Calculations on the reaction Ru(dmbd)(CO)3 → Ru(CO)3* + dmbd* (Ru(dmbd)(CO)3 = tricarbonyl(2,3-dimethylbutadiene)ruthenium) at a full inhibitor layer of ethanol (bound by EtOH → C2H5O* + ½ H2; 6.7 per nm²), less one molecule per cell, on bare TiN(100) surface (10 Pa gas pressure, 1.78 nm² cell) with transition-state theory on optB88-vdW//r2SCAN+rVV10 (remark: not checked against measurements; a structure isn't fully relaxed; from a constrained structure, not a true saddle; its electronic state is in doubt; with estimated vibrations) yield a log10 of the rate constant of the reaction from the adsorbed state in s⁻¹ (250 °C) of -10.0.
Calculations on the reaction [C2H3O2]* + AlMe3 → Me* + [C2H3O2]AlMe2 (AlMe3 = trimethylaluminium) at a full inhibitor layer of acetic acid (bound by AcOH + OH* → C2H3O2* + H2O; 3.4 per nm²), less one molecule per cell, on amorphous SiO2 with 4.1 OH per nm² (1.45 nm² cell, gas at 10 Pa) with transition-state theory on rev-vdW-DF2//r2SCAN+rVV10 (remark: not checked against measurements; from a constrained structure, not a true saddle; one patch of a glass that a learned potential made; the slab has a lower form; with estimated vibrations) yield a log10 of the rate constant of the reaction from the adsorbed state in s⁻¹ (250 °C) of 2.2.
Calculations on the reaction Mo(NtBu)2(NMe2)2 → Mo(NtBu)2(NMe2)* + NMe2* (Mo(NtBu)2(NMe2)2 = bis(tert-butylimido)bis(dimethylamido)molybdenum) at a full inhibitor layer of butanal (bound by butanal → C4H7O* + ½ H2; 4.0 per nm²) on clean (110) facet of W (10 Pa gas pressure, 1.48 nm² cell) with transition-state theory on rev-vdW-DF2//r2SCAN+rVV10 (remark: not checked against measurements; a structure isn't fully relaxed; from a constrained structure, not a true saddle; the inhibitors move aside, over an unknown barrier; with estimated vibrations) yield a log10 of the rate constant of the reaction from the adsorbed state in s⁻¹ (250 °C) of -35.4.
With transition-state theory on optB88-vdW//r2SCAN+rVV10, we obtain for the reaction C5H7O2* + H2 → Hacac + H* at a full inhibitor layer of acetylacetone (enol) (bound by Hacac → C5H7O2* + ½ H2; 2.5 per nm²) on clean (0001) facet of Ru (10 Pa gas pressure, 1.57 nm² cell) (remark: r2SCAN+rVV10 missed its lab check on layers' densities and losses; the adsorbed molecule has a nearly broken bond; with estimated vibrations) a log10 of the rate constant of the reaction from the adsorbed state in s⁻¹ (250 °C) of 9.4.
With transition-state theory on ωB97M-V//r2SCAN+rVV10, we obtain for the reaction O-H* + HfCpCl3 → O-HfCl3* + CpH (HfCpCl3 = trichloro(cyclopentadienyl)hafnium) on amorphous Al2O3 surface with an OH density of 7.2 nm⁻² (10 Pa gas pressure, 1.11 nm² cell) (remark: r2SCAN+rVV10 missed its lab check on sticking probabilities; a higher saddle may lie on the way; includes a surface proton's move; one patch of a glass that a learned potential made; other bonds change too; the slab has a lower form; with estimated vibrations) a log10 of the rate constant of the reaction from the adsorbed state in s⁻¹ (250 °C) of -0.8.
Calculations on the reaction Hf(NMe2)4 → HfC8H24N4(H)* (in which the surface's O-H bond parts, with what it took from the surface in brackets; Hf(NMe2)4 = tetrakis(dimethylamido)hafnium) at a full inhibitor layer of butylphosphonic acid (bound by BuPO3H2 + OH* → PC4H10O3* + H2O; 3.3 per nm²) on amorphous HfO2 surface with an OH density of 6.7 nm⁻² (10 Pa gas pressure, 1.19 nm² cell) with transition-state theory on ωB97M-V//r2SCAN+rVV10 (remark: not checked against measurements; an unconfirmed saddle; one patch of a glass that a learned potential made; with estimated vibrations) yield a log10 of the rate constant of the reaction from the adsorbed state in s⁻¹ (250 °C) of -2.2.
Calculations on the reaction Ru(chd)(CO)2* + H2 → Ru(chd)(CO)(H2)* + CO (with the co-reactant's H-H bond parted) on amorphous Si3N4 with 4.3 NH2 and 4.3 NH per nm², carrying the product of Ru(chd)(CO)3 → Ru(chd)(CO)2* + CO (10 Pa gas pressure, 1.16 nm² cell) with transition-state theory on HSE06-D3(BJ)//r2SCAN+rVV10 (remark: not checked against measurements; a lower path may exist; its edge-sharing tetrahedra may be unusually reactive; one patch of a glass that a learned potential made; the slab has a lower form; with estimated vibrations) yield a log10 of the rate constant of the reaction from the adsorbed state in s⁻¹ (250 °C) of -4.3.
Calculations on the reaction [C6H17N2Si]* + Mo(PhEt)2 → [C6H17N2Si]Mo(PhEt)* + PhEt (Mo(PhEt)2 = bis(ethylbenzene)molybdenum) at a full inhibitor layer of bis(dimethylamino)dimethylsilane (bound by SiMe2(NMe2)2 → SiC6H17N2* + ½ H2; 2.0 per nm²) on clean (110) facet of Mo (10 Pa gas pressure, 1.54 nm² cell) with transition-state theory on optB88-vdW//r2SCAN+rVV10 (remark: not checked against measurements; an unconfirmed saddle; with estimated vibrations) yield a log10 of the rate constant of the reaction from the adsorbed state in s⁻¹ (250 °C) of -9.1.
With transition-state theory on rev-vdW-DF2//r2SCAN+rVV10, we obtain for the reaction [C8H20NSi]* + HfCp(NMe2)3 → NMe2* + [C8H20NSi]Hf(C5H5)(NMe2)2* (HfCp(NMe2)3 = (cyclopentadienyl)tris(dimethylamido)hafnium) at a full inhibitor layer of butyl(dimethylamino)dimethylsilane (bound by SiMe2(nBu)(NMe2) → SiC8H20N* + ½ H2; 1.3 per nm²) on clean (111) facet of Cu (10 Pa gas pressure, 1.48 nm² cell) (remark: not checked against measurements; a structure isn't fully relaxed; from a constrained structure, not a true saddle; with estimated vibrations) a log10 of the rate constant of the reaction from the adsorbed state in s⁻¹ (250 °C) of -13.6.
With transition-state theory on optB88-vdW//r2SCAN+rVV10, we obtain for the reaction MoOCl4 → MoOCl3* + Cl* on monoclinic ZrO2(-111), hydroxylated (4.5 bridging OH per nm²) (10 Pa gas pressure, 1.33 nm² cell) (remark: r2SCAN+rVV10 missed its lab check on sticking probabilities; includes a rearrangement of the surface; with estimated vibrations) a log10 of the rate constant of the reaction from the adsorbed state in s⁻¹ (250 °C) of 6.4.
Calculations on the reaction O-H* + Ru(tmm)(CO)3 → O-Ru(CO)3(tmm·H)* (Ru(tmm)(CO)3 = tricarbonyl(trimethylenemethane)ruthenium) at a full inhibitor layer of bis(dimethylamino)dimethylsilane (bound by SiMe2(NMe2)2 + H* → SiC4H12N* + C2H7N; 1.4 per nm²), less one molecule per cell, on Cu2O(100) with 5.6 bridging OH per 100 Å² (model for the native oxide on copper) (10 Pa gas pressure, 1.43 nm² cell) with transition-state theory on HSE06-D3(BJ)//r2SCAN+rVV10 (remark: not checked against measurements; with estimated vibrations) yield a log10 of the rate constant of the reaction from the adsorbed state in s⁻¹ (250 °C) of 4.0.
With transition-state theory on rev-vdW-DF2//r2SCAN+rVV10, we obtain for the reaction [C6H15O3Si]* + Ru(tmm)(CO)3 → [C6H15O3Si]Ru(tmm)(CO)2* + CO (Ru(tmm)(CO)3 = tricarbonyl(trimethylenemethane)ruthenium) at a full inhibitor layer of trimethoxy(propyl)silane (bound by Si(nPr)(OMe)3 → SiC6H15O3* + ½ H2; 1.8 per nm²) on clean (111) facet of Pt (10 Pa gas pressure, 1.67 nm² cell) (remark: not checked against measurements; an unconfirmed saddle; with estimated vibrations) a log10 of the rate constant of the reaction from the adsorbed state in s⁻¹ (250 °C) of -5.0.